According to optB88-vdW//rev-vdW-DF2, the reaction CH3OH* → CH2OH* + H* on Mo(110) precovered with 1.7 PhEt per nm² (1.75 nm² cell, PhEt: ethylbenzene) (remark: the same calculation in rev-vdW-DF2 missed its lab check on clean surfaces' barriers; the search may have missed a lower arrangement of the layer; the clean surface's cell may differ in width) has a coverage-induced shift of the transition-state energy from its clean-surface value, both relative to the gas phase of 0.13 eV.

At the r2SCAN+rVV10 level, an F atom (in F6Mo; bonded to Mo, and to Zn of the surface) of reacted MoF6 (turned into F6MoO (with O from the slab, on In and Zn)) on InGaZnO4 (amorphous, 6.9 surface OH per nm²) (0.86 nm⁻² coverage) (remark: one small patch, and a learned potential made the glass; the surface is metastable, as it has a lower form; other products may be lower) shows a bond length d(F-Mo) of 2.07 angstrom, a fluorine–zinc bond distance to the surface of 2.06 angstrom and a height relative to the topmost heavy atom of the surface before adsorption of 0.1 angstrom.

At the a collision-limit estimate on ωB97M-V//PBE0-D3(BJ) level, the gas-phase reaction NbMeF4 → NbF4 + Me (remark: not checked against measurements) shows a log10 of the upper-bound first-order rate constant (s⁻¹) in the high-pressure limit at 200 °C of -7.0, a log10 of the upper-bound first-order rate constant (s⁻¹) in the high-pressure limit at 300 °C of -2.6 and a log10 of the upper-bound first-order rate constant (s⁻¹) in the high-pressure limit at 400 °C of 0.4.

At the ωB97M-V//r2SCAN+rVV10 level, iPrOH adsorbed on bare Cu2O(111) (associative (non-dissociative) adsorption at 0.81 nm⁻²) shows an E_ads (negative for stable adsorption) of -1.63 eV.

According to ωB97M-V//ωB97X-D3(BJ), the gas-phase dissociation CHF2Cl⁻ (in loosely held pieces) → CHFCl⁻ + F (remark: not checked against measurements) has a D(0 K) of 4.36 eV.

At the RPBE//PBE0-D3(BJ) level, the gas-phase reaction Rh(EtCp)(chd) → Rh(cyclo[CH2CHCHCHCHCH]) + cyclo[C(CH2CH3)CHCH2CHCH] (chd: 1,3-cyclohexadiene) (remark: the same calculation in ωB97M-V missed its lab check on main-group barriers; the saddle lies below the separated products; a bond opens before this saddle, over an unknown barrier) shows an enthalpy of activation at 298 K for a single step of 243.4 kJ/mol.

According to RPBE//r2SCAN+rVV10, the reaction F(g) → F(surface) on initially clean NiSi(010) (Pnma setting, b the shortest axis) after adsorption of 14.2 F/nm² (periodic surface cell, 1.13 nm² in area) (remark: not checked against measurements; a rebuilt layer, which a real surface needn't reach; the starting surface has a lower form) has an average ΔE of reaction over the coverage range from zero to the present coverage of -4.62 eV.

At the r2SCAN+rVV10 level, one Cr atom on free-standing monolayer h-BN with a four-atom hole (one N and its three neighbours) whose 6 rim atoms each carry one H (where it lands) (remark: this method missed its lab check) shows an atom-to-midplane distance of the sheet of 2.59 angstrom.

According to transition-state theory on ωB97M-V//r2SCAN+rVV10, H2O adsorbed on a full inhibitor layer of trichloro(propyl)silane (bound by Si(nPr)Cl3 + H* → SiC3H7Cl2* + HCl; 2.6 per nm²) on amorphous Si3N4 surface with 4.3 NH2 nm⁻² and 4.3 NH nm⁻² (1.16 nm² of surface per supercell) (remark: r2SCAN+rVV10 missed its lab check on layers' densities and losses; one patch of a glass that a learned potential made; the slab has a lower form) has a molecular desorption activation energy from the local Arrhenius slope at 250 °C of 0.25 eV, a lg(k_des/s⁻¹), molecular desorption, T = 150 °C of 12.0, a lg(k_des/s⁻¹), molecular desorption, T = 250 °C of 12.6 and a lg(k_des/s⁻¹), molecular desorption, T = 350 °C of 12.9.

At the r2SCAN+rVV10 level, the ligand transfer F* + GeCl4 → Cl* + GeFCl3, which hands Cl to a top Ga atom (originally bonded to 3 F and 2 O) on fluorinated β-Ga2O3(010), with 11.6 F per nm² (1.37 nm² cell) (remark: the surface is metastable, as it has a lower form) shows an interatomic Cl-Ga distance in the activated complex (bond made by the reaction) of 2.31 angstrom, an interatomic Ge-F distance in the activated complex (bond made by the reaction) of 1.92 angstrom, a r(Ge-Cl) at the TS, bond broken of 2.53 angstrom and a lower limit of the imaginary vibrational frequency at the transition state of 29 1/cm.

According to r2SCAN+rVV10, wurtzite AlN alloyed with Zn and Ti at 8.33% and 8.33% of the cation sites, respectively ((0001) epitaxial film, +3% biaxial strain, alloy modeled by one Al40Zn4Ti4N48 SQS) (remark: not checked against measurements) has a c-axis longitudinal acoustic velocity with piezoelectric stiffening of 9.30 km/s.

According to RPBE + harmonic transition-state theory on rescaled r2SCAN geometries and vibrations, H migration by the interstitial mechanism in IrO2 (P42/mnm) (no tunneling, in the slowest direction, within the (001) plane) (remark: not checked against measurements) has a log₁₀ D (D in m²/s) at 100 °C of -27.8, a log₁₀ D (D in m²/s) at 400 °C of -18.1, a log₁₀ D (D in m²/s) at 800 °C of -13.5, a diffusion activation energy Q (from the slope of the Arrhenius plot at 400 °C) of 1.62 eV and a common logarithm of the diffusion frequency factor D₀ in m²/s at 400 °C of -6.0.